tetragonal HfNbO4 (I-4m2), pressurized to 12 GPa / DFT (PBEsol) / atomic volume: 12.3 Å^3/atom
tetragonal CuMg4Zn (I422) / DFT (PBEsol) / atomic volume: 18.4 Å^3/atom